| compound | symmetry | functional | surface formation energy [J m⁻²] |
|---|---|---|---|
| Sc6O5N(1 0 -1) slab | C2/m, no. 12 | r2SCAN meta-GGA | 1.25 |
| Ga2AlAs3(1 0 0) slab | C2, no. 5 | r2SCAN meta-GGA | 0.77 |
| Hg2Se(1 1 0) slab | Cmcm, no. 63 | r2SCAN+D4 | 0.26 |
| YRh3Bi2(10-11) slab | P6/mmm, no. 191 | r2SCAN+rVV10 | 0.63 |